Simulation summary

formula, symmetry, theory, excess of the least direct gap over the band gap by DD-r2SCANH [eV]
NaBF₄, P4̄, DD-r²SCANH, 0.07
La₂Be₂TiO₇, P2₁, DD-r²SCANH with spin-orbit coupling, 0.11
CaLaH₅, R3m, DD-r²SCANH with spin-orbit coupling, 1.04
B1 RbBr, -, DD-r²SCANH with spin-orbit coupling, 0.00